Calculated properties

At the harmonic transition-state theory on rev-vdW-DF2 level, the SiH$_2$I$_2$* → SiHI$_2$* + H* step on Si-terminated NbSi$_2$(10$\bar{1}$2) at a CH$_3$ precoverage of 7.8 nm⁻² (1.53 nm² of surface per periodic cell) (remark: this method missed its lab check on clean surfaces' barriers; the surface itself rearranges; the layer rearranges into a higher form than its reference, and a lower one may exist; may include a further rebuilding of the surface; any barrier to entering the layer is left out) shows a common logarithm of the reaction probability per surface collision from the gas phase at 300 °C, layer blocking not included of -10.3.
According to HSE, a hydrogen interstitial defect paired with the oxygen vacancy in zircon (ZrSiO$_4$) (charge -2, spin 1/2, about C1 symmetry, nucleus: Zr with 1 H at 1.87 Å and 6 O at 2.23 to 2.66 Å, with the most spin) has a ∫(ρ↑ − ρ↓) dV over the atom's Voronoi cell of 0.405 electrons, a s-projected spin magnetization within the atom's PAW sphere of 0.029 electrons, a p-orbital spin population in the atom's PAW sphere of 0.001 electrons, a N$_d$↑ − N$_d$↓ in the atom's PAW sphere of 0.286 electrons and a f-projected spin magnetization within the atom's PAW sphere of 0.001 electrons.
At the HSE level, a niobium substitutional on magnesium in ordered Mg$_{0.5}$Zn$_{0.5}$Se (P$\bar{4}$m2) (chemically ordered alloy) shows a lowest value of q among the stable charge states of 0.00 e.
At the RPBE on r2SCAN geometries level, vacancy-mediated iridium diffusion in titanium disilicide (Cmcm) (substituting for Si, with an Si vacancy partner, cell setting a < c < b) (remark: not checked against measurements) shows an impurity–vacancy binding energy (positive if attractive) of -0.14 eV.
At the r2SCAN+rVV10 level, the band of the bend of NH bonded to three Ru (mixed with the in-plane vibration of H bonded to three Ru; 2 modes per cell) at the reacting site after the step NH2* → NH* + H* (earlier: NH2 is adsorbed alone) on bare Ru(0001) (1.0 nm² cell) (remark: such values missed their lab check in r2SCAN+rVV10; the product may have lower forms) shows an intensity-weighted band center in the harmonic approximation of 730 1/cm.
According to RPBE on rescaled r2SCAN geometries, cleavage through a sheet of Ru on Mo sites in the (001) plane of moly disilicide (I4/mmm) (C11b structure with 2.44 Ru atoms per nm² (equivalently 1 per 4 2D primitive cells), neutral cell, separation between planes 1.33 Å apart, both cleavage faces terminated by Si) (remark: not checked against measurements) has a change in relaxed work of separation per Ru atom (bulk-to-surface segregation energy, negative if embrittling) of -0.75 eV, a relaxed (W$_{sep}$ − W$_{sep}$,pure)/W$_{sep}$,pure of -6.6 % and a relaxed cleavage energy (sum over both faces) of 4.06 J/m^2.
According to ωB97M-V//r2SCAN+rVV10, the ligand transfer F* + B(CH3)3 → CH3* + BF(CH3)2, which hands CH3 to a top Zr atom (originally bonded to 5 F and 3 O) on fluorinated m-ZrO$_2$($\bar{1}$11) with 18.0 F/nm² (simulation cell with a 1.33 nm² cross-section parallel to the surface) (remark: r2SCAN+rVV10 missed its lab check on barriers; the starting site has a lower form; the surface is metastable, as it has a lower form) has an E$_a$ from the adsorbed state of 1.28 eV, a TS energy relative to separated reactants of 0.85 eV, an E$_a$,rev (from the adsorbed products) of 0.35 eV and an overall barrier including desorption (largest rise from any state to a later one) of 1.28 eV.
According to PBE0-D3(BJ)//ωB97X-D3(BJ), the entrance-channel complex for gas-phase formation of WO(SiHClF)F$_3$ from WOF$_4$ and SiHCl by insertion (in the singlet electronic state) (remark: not checked against measurements) has an enthalpy relative to the separated reactants at 298 K of -63.2 kJ/mol.
At the r2SCAN molecular dynamics level, the recoil ejection of HfF from the surface of reconstructed clean monoclinic HfO$_2$(001) in which each replaced O then gave way to 2 F, at 2.8 per nm² (single trajectory, E$_{recoil}$ = 21.16 eV, HfF with its bridging ligands kicked collectively along the outward normal, 4 Hf–O + 1 Hf–F + 1 F–Hf bonds to the surface, Hf depth 1.21 Å below the top atom, cell area 1.06 nm², 0 K) shows a potential energy change at 115.41 fs of 12.83 eV, a potential energy change at 140.88 fs of 13.47 eV, a potential energy change at 175.97 fs of 15.43 eV, a potential energy change at 207.69 fs of 14.26 eV and a potential energy change at 242.48 fs of 15.37 eV.
According to PBEsol on r2SCAN geometries, Ge on Os's site at the I2 stacking fault on (0001) in Os (P63/mmc) (remark: not checked against measurements; the reference site may not be converged) has a segregation energy at the site closest to the fault plane (negative = bound) of -0.622 eV.
At the r2SCAN+rVV10 level, a surface Al atom (bonded to 3 N; 2.0 Å below the adsorbate-free surface's top heavy atom) beside intact adsorbed SiH2Cl2 on AlN(0001), with three F for every four top Al atoms (coverage 1.00 per nm²) (remark: the slab has an unscreened polarization field; at best metastable, as a reacted form is lower; a bond of the surface opens) shows a shortest Al–N bond length of 1.82 Å and a maximum bond distance r$_{max}$(Al–N) of 1.83 Å.
At the r2SCAN+rVV10 level, MeOH adsorbed on hydroxylated α-Al2O3(1-102), with 4.1 terminal OH and 4.1 bridging OH per nm² (molecular adsorption, coverage 0.82 nm⁻²) shows a surface distortion energy of 0.44 eV, an adsorbate contribution to the deformation energy of 0.13 eV, an interaction energy between the distorted adsorbate and distorted surface of -2.43 eV, a nonlocal dispersion contribution to the adsorption energy of -0.24 eV, an adsorption-induced change in zero-point energy of 0.08 eV and a maximum adsorbate vibrational wavenumber (harmonic approximation) of 3129 1/cm.